formula, space group, theory, result
K3LiU2S6, C2/m, r2SCAN+rVV10, distance between the nearest uranium and sulfur atoms 2.71 Å; distance between the nearest lithium and sulfur atoms 2.82 Å; distance between the nearest potassium and sulfur atoms 3.11 Å
BaNpTiO6, P-31c, r2SCAN+U, distance between the nearest titanium and oxygen atoms 1.97 Å; distance between the nearest neptunium and oxygen atoms 2.06 Å; distance between the nearest barium and oxygen atoms 2.71 Å
Ti10PtSb5, I422, r²SCAN, distance between the nearest platinum and antimony atoms 2.64 Å; nearest-neighbour Ti–Ti distance 2.64 Å; distance between the nearest titanium and antimony atoms 2.76 Å
Cs2SrAs2O7, C2/c, r²SCAN, distance between the nearest arsenic and oxygen atoms 1.66 Å; distance between the nearest strontium and oxygen atoms 2.49 Å; distance between the nearest cesium and oxygen atoms 3.06 Å
CrPd14In, P4/mmm, r²SCAN, distance between the nearest chromium and palladium atoms 2.75 Å; nearest-neighbour Pd–Pd distance 2.75 Å; distance between the nearest palladium and indium atoms 2.78 Å
Y2Cu2Bi, P4/mbm, r²SCAN, nearest-neighbour Cu–Cu distance 2.44 Å; distance between the nearest copper and bismuth atoms 2.94 Å; distance between the nearest yttrium and copper atoms 2.96 Å
KEuHgBi, F-43m, r2SCAN+rVV10, distance between the nearest europium and mercury atoms 3.47 Å; distance between the nearest potassium and bismuth atoms 3.47 Å; distance between the nearest potassium and mercury atoms 3.47 Å
CaLaRh4Sn2, P-6m2, r²SCAN, distance between the nearest rhodium and tin atoms 2.65 Å; distance between the nearest lanthanum and rhodium atoms 3.00 Å; distance between the nearest calcium and rhodium atoms 3.04 Å
ordered SrMg0.5Zn1.5In2, P-4m2, r²SCAN, distance between the nearest zinc and indium atoms 2.66 Å; distance between the nearest magnesium and indium atoms 2.82 Å; distance between the nearest strontium and zinc atoms 3.45 Å
LaPdAl4, Pmma, r²SCAN, distance between the nearest palladium and aluminum atoms 2.40 Å; distance between the nearest lanthanum and aluminum atoms 3.10 Å
RbAsTe2, P1, r2SCAN+rVV10, distance between the nearest arsenic and tellurium atoms 2.56 Å; distance between the nearest rubidium and arsenic atoms 3.74 Å
Ti3Pd2, P4/mmm, r²SCAN, distance between the nearest titanium and palladium atoms 2.77 Å; nearest-neighbour Ti–Ti distance 2.87 Å
KScW2O8, C2/c, r²SCAN, distance between the nearest tungsten and oxygen atoms 1.80 Å; distance between the nearest scandium and oxygen atoms 2.11 Å; distance between the nearest potassium and oxygen atoms 2.71 Å
FrCmO2, P6_3/mmc, r²SCAN, shortest Cm–O bond length 2.42 Å; distance between the nearest francium and oxygen atoms 3.17 Å
CsNaTlSb, R3m, r2SCAN+rVV10, distance between the nearest sodium and antimony atoms 3.00 Å; distance between the nearest sodium and thallium atoms 3.32 Å; distance between the nearest cesium and thallium atoms 3.90 Å
FeIr3Al4, I4/mmm, r²SCAN, distance between the nearest iron and aluminum atoms 2.53 Å; distance between the nearest iridium and aluminum atoms 2.53 Å
EuAlTaO5, C2/c, r²SCAN, distance between the nearest aluminum and oxygen atoms 1.76 Å; distance between the nearest tantalum and oxygen atoms 1.95 Å; distance between the nearest europium and oxygen atoms 2.42 Å
Sc4Mg3Fe, P4/mmm, r²SCAN, distance between the nearest scandium and iron atoms 2.75 Å; distance between the nearest scandium and magnesium atoms 3.18 Å
HfPd8Ga2, C2/m, r²SCAN, distance between the nearest palladium and gallium atoms 2.47 Å; distance between the nearest hafnium and palladium atoms 2.67 Å
Sr2CoC4, P-1, r²SCAN, nearest-neighbour C–C distance 1.29 Å; distance between the nearest cobalt and carbon atoms 1.87 Å; distance between the nearest strontium and carbon atoms 2.66 Å
Li4CrSiO6, C2, r2SCAN+U, distance between the nearest silicon and oxygen atoms 1.79 Å; distance between the nearest chromium and oxygen atoms 1.84 Å; distance between the nearest lithium and oxygen atoms 1.99 Å
SrCaMgSbAs, Cmc21, r2SCAN+rVV10, distance between the nearest magnesium and arsenic atoms 2.72 Å; distance between the nearest magnesium and antimony atoms 2.78 Å; distance between the nearest calcium and arsenic atoms 3.05 Å; distance between the nearest strontium and arsenic atoms 3.31 Å
GaVF4, C2/c, r2SCAN+U, distance between the nearest vanadium and fluorine atoms 1.92 Å; distance between the nearest gallium and fluorine atoms 2.22 Å
C12H15NOS, P-1, r2SCAN+rVV10, distance between the nearest hydrogen and nitrogen atoms 1.03 Å; distance between the nearest carbon and hydrogen atoms 1.08 Å; distance between the nearest carbon and oxygen atoms 1.25 Å; distance between the nearest carbon and nitrogen atoms 1.35 Å; nearest-neighbour C–C distance 1.38 Å; distance between the nearest carbon and sulfur atoms 1.76 Å